First-principles data

Crystal  Case  Functional  Remark  s-orbital spin population in the atom's PAW sphere [electrons]  p-orbital spin population in the atom's PAW sphere [electrons]  nd↑ − nd↓ in the atom's PAW sphere [electrons]
InGaZnO4 (amorphous)  Zn atom (neighbours O at 1.91, 1.95, 2.01 and 2.12 Å; nearest metal Ga at 3.06 Å; 6.27 Å from the defect) at an O vacancy (charge +1; the missing O was bonded to 2 Ga and 1 Zn; nearest metals Ga at 1.1 Å, Zn at 2.1 Å, Ga at 2.8 Å, Ga at 3.0 Å and Ga at 3.2 Å)  r2SCAN  a learned potential made the glass; this form is never the stable one in HSE06  0.002  0.002  0.001